Simulation summary

Formula & Symmetry & System & Method & Remark & Result \\
\hline
Sr₂CuO₂I₂ & I4/mmm & - & GGA-PBEsol & doubtful & density of states within about 0.2 eV of the Fermi level 0.153 states/eV per atom \\
HfZrC₂ & P4/nmm & - & SevenNet-l3i5 (machine-learned potential) & - & volume 12.9 Å³ per atom \\
Tl₅AlBi₆ & I4/mmm & - & PET-OMAD-S (machine-learned potential) & - & formation energy 0.03 eV per atom \\
Pd₂Ni₂SiGe₃ & Pm & -1.5% equibiaxial strain in (001) & LDA & - & density of states within about 0.2 eV of the Fermi level 0.317 states/eV per atom \\